HSE06 on r2SCAN geometries predicts that an O atom (bonded to 3 In and 1 Ga; 3.22 Å from the defect) at interstitial H (charge +1; as a hydroxyl; nearest metals Zn at 2.4 Å, Zn at 2.5 Å, In at 2.6 Å, In at 2.8 Å and Ga at 3.3 Å) in InGaZnO4 (amorphous, quench rate = 3 K/ps) (remark: such values missed their lab check; a learned potential made the glass) has a ¹⁷O quadrupole coupling constant (C_Q) of 2.33 MHz.